formula, space group, system, theory, remark, result, experiment
Fe₂Na₂OTe₂, "I4/mmm, No. 139", lattice fixed to that of Na₂Fe₂OSe₂, EV93, -, density of states within about 0.2 eV of the Fermi level 0.523 states/eV per atom; spin polarisation near the Fermi level -0.56 %; largest spin moment on one atom 3.297 μB, -
V₃CN₂, "Amm2, No. 38", -, GGA-PBEsol, without LO-TO splitting, highest zone-center phonon 744 cm-1, -
AlScN₂, "P4̄m2, No. 115", biaxially strained by +1% in the (110) plane, GGA-PBEsol, -, "energy relative to the unstrained cell 1.059 meV/atom; mean in-plane stress, positive in tension 1.411 GPa", -
Fe₂CaSi₂, "I4/mmm, No. 139", -1% [100] uniaxial strain, r²SCAN, -, magnetic moment 0.81 μB/atom, -
PtRhMnSc, "F4̄3m, No. 216", -, r²SCAN, -, magnetic moment 1.22 μB/atom, -
SbB3P2As2, P3m1, on the lattice of AlB3P2As2, r²SCAN, without LO-TO splitting, highest zone-center phonon 817 cm-1, -
InAl₂GaAsBi₃, "Pm, No. 6", -, r2SCAN+D3(BJ)-ATM+SOC, -, volume 30.8 Å³/atom, -
GaInAg, "Ima2, No. 46", lattice fixed to that of AgInSn, AM05, -, density of states within about 0.2 eV of the Fermi level 0.428 states/eV per atom, -
YZnGa2, P4/mmm, -, WC, -, density of states within about 0.2 eV of the Fermi level 0.292 states/eV per atom; mean Fermi velocity 8.405 10⁵ m/s, -
PdV₂N, "R3m, No. 160", -, PET-OMAD-S (machine-learned potential), without LO-TO splitting, highest zone-center phonon 609 cm-1, -
AuBiOSe, "Cmme, No. 67", -, HSE06, -, theoretical smallest direct gap 0.901 eV, -
GaRb₂F₅, "P4/mmm, No. 123", lattice fixed to that of K₂GaF₅, r²SCAN, -, theoretical band gap 6.91 eV, -
AlSb, P42/mnm, -, GGA-PBEsol, -, theoretical smallest direct gap 0.953 eV, "AlSb (cubic): smallest direct gap 2.3 eV (4.2 K, at the Γ point)"
B3N2P, Imm2, -, SOGGA11, -, transverse speed of sound in a polycrystal 8.677 km/s; elastic Debye temperature 1449 K, -
AlGaLa, "P6̄m2, No. 187", -, WC, -, bulk modulus 69 GPa, -
HfSnK₂TeSe₃, "Pm, No. 6", -, mBJ, -, theoretical band gap 0.62 eV, -
SrZnInCd2, C2, -, PET-OMat-S (machine-learned potential), -, volume 26.0 Å³/atom, -
GaGeSbSe4, R3m, -, r²SCAN, doubtful: it includes the strain energy of another functional's geometry, formation energy -0.31 eV/atom, -
lithium iodide, "P3̄m1, No. 164", -0.5% [11̄00] uniaxial strain, rVV10, -, lowest optical phonon at the zone centre (negative if imaginary) 45.43 cm⁻¹, -
cubic FeBaO₃, "Pm3̄m, No. 221", at 6 gigapascals, HSE06, -, lowest optical phonon at the zone centre (negative if imaginary) 180.8 cm⁻¹, -
FeV₃, "Pm3̄n, No. 223", biaxially strained by -0.75% in the (001) plane, r²SCAN, -, lowest optical phonon at the zone centre (negative if imaginary) 185.4 cm⁻¹, -
GaNaAs, "C2/m, No. 12", -, HSE06, -, lowest optical phonon at the zone centre (negative if imaginary) 83.42 cm⁻¹, -
AlPS₃Se, "P1, No. 1", "biaxially strained by +1.6% in the (001) plane, cell otherwise fixed", GGA-PBEsol, without LO-TO splitting, highest zone-center phonon 529 cm-1, -
InAu₂Ni, "P4/mmm, No. 123", lattice fixed to that of PdAu₂In, vdW-DF-C09, -, magnetic moment 0.00 μB/atom, -